Calculated properties

a mean-field microkinetic model on optB88-vdW//rev-vdW-DF2 (worse than guessing on published processes) gives Ru(acac)3-based thermal ALD of ruthenium on ruthenium (101̄5) with N₂H₄ as the reactant gas (doses: 10 Pa for 2 s then 100 Pa for 10 s, with 5 s purges, acac: acetylacetonate) (remark: this model missed its lab check; every site acts as a step edge in the model; the precursor already loosens a ligand as it lands; the model has no sink for the precursor's carbon, so any that stays limits growth; no growth of Ru, with solid C favoured; that may be false, as this functional puts deposition too far uphill) a net Ru loading per cycle at T = 100 °C of 0.00 atoms/nm², a net Ru loading per cycle at T = 200 °C of 0.00 atoms/nm² and a net Ru loading per cycle at T = 300 °C of 0.033 atoms/nm². a mean-field microkinetic model on rev-vdW-DF2 (worse than guessing on published processes) gives thermal ALD of RuSi on Ru/Si-terminated CsCl-type RuSi(110) from Ru(chd)(CO)3, then SiHCl3, then H2 (doses: 10 Pa for 2 s then 100 Pa for 10 s then 100 Pa for 10 s, with 5 s purges, chd: 1,3-cyclohexadiene) (remark: this model missed its lab check; growth from the precursor alone may be false; the model has no sink for the precursor's carbon, so any that stays limits growth; some by-products' volatility is assumed; no growth of RuSi; that may be false, as this functional puts deposition too far uphill) a net Ru loading per cycle at T = 200 °C of 0.00 atoms/nm² and a net Si loading per cycle at T = 200 °C of 0.00 atoms/nm².